First-principles data

| compound | symmetry | system | method | remark | result |
|---|---|---|---|---|---|
| orthorhombic silicon disulfide | No. 72 | Cu substitutional on Si (CuSi), 1 out of 12 | r²SCAN+D3(BJ) | - | lattice parameter along the a axis 5.599 angstrom; lattice constant b 9.250 angstrom; unit-cell edge length c 5.591 angstrom; avg. dopant–NN distance (4 neighbors) 2.191 angstrom; relative change in volume per atom -0.569 % |
| In₄Ga₄P₇As | No. 8 | - | GGA-PBEsol | - | isotropic shear modulus μ (Hill approximation) 38.94 GPa; Young's modulus (Voigt–Reuss–Hill average) 98.96 GPa; ν_VRH 0.271; Vickers hardness (empirical model) 5.880 GPa |
| Sc₅SnTe₅(1 0 0) slab | No. 12 | film thickness 18.4 Å | HSE | doubtful: it includes the strain energy of another functional's geometry | surface formation energy 1.02 J/m2 |
| SrInBF₆ | No. 1 | - | rVV10 | - | formation enthalpy -3.03 eV per atom |
| MgZr₂Pt | No. 99 | - | r²SCAN+SOC | - | density of states within about 0.4 eV of the Fermi energy 0.512 states/eV per atom |
| W₄Mo₅(1 1 0) slab | No. 139 | film thickness 13.3 Å | LDA | - | vacuum work function 4.94 eV |
| BaSr3Pd | Pm-3m | Cs substituting for Ba, 1 in 8 | optB88-vdW | - | density of states within about 0.4 eV of the Fermi energy 0.830 states/eV per atom |
| Ca₄AgAuCu₈As₆ | No. 121 | - | HSE | - | density of states within about 0.4 eV of the Fermi energy 0.220 states/eV per atom |